Simulation summary

anatase TiO₂ (I41/amd) doped with W on 6.25% of the Ti sites (1.8×10²¹ cm⁻³), periodic dopants in charge state q = 0, undoped lattice parameters from r2SCAN, w/o SOC; r²SCAN (remark: not checked against measurements); share of the conduction band edge on W: 18 %; spin splitting of the conduction band edge (minority minus majority): 0.312 eV